Simulation summary

Within DFT-PBE, the potassium silver selenide K$_4$Ag$_6$Se$_5$ (space group #38) is found to have a net magnetic moment of 0.00 μB/atom.